Calculated properties

compound & space group & system & method & result \\
\hline
CdHgS2 & Pmc21 & (010) surface, 21.5 Å film & r2SCAN+rVV10 & calculated bandgap 0.93 eV \\
cristobalite-type GeO2 & P41212, No. 92 & gallium at the germanium position (Ga_Ge), 1 of 8 replaced & r²SCAN & total spin magnetic moment of the cell 1 μ_B; largest atomic spin magnetic moment 0.185 μ_B \\
tetragonal VZnAgO4(100) surface & I-4, No. 82 & 5.1 Å thick & HISS & calculated E_g (direct) 4.761 eV \\
Fr2SnI4 & - & (100) film, about 12 Å thick (on the ordered crystal's own axes), with Br for the outermost I & HSE & calculated bandgap 2.15 eV \\